r2SCAN gives WRu (Pmma) an enthalpy of formation of 0.11 eV atom⁻¹.
SevenNet-0 (machine-learned potential) predicts that tetragonal Al5 Ni4 Ta1 (P4/mmm, No. 123) has an enthalpy of formation of -0.61 eV atom⁻¹.